First-principles data

r²SCAN+rVV10 predicts that Ti3CTe3 in P21/m has an absorption of a small sphere in water (400 to 700 nm) of 14 μm²/μm³ and an absorption of a small sphere in water (700 to 1350 nm) of 6.0 μm²/μm³.
r²SCAN gives yttrium gold indium germanide (Y3AuIn3Ge2) in P-62m an absorption of a small sphere in water (400 to 700 nm) of 11 μm²/μm³ and an absorption of a small sphere in water (700 to 1350 nm) of 5.0 μm²/μm³.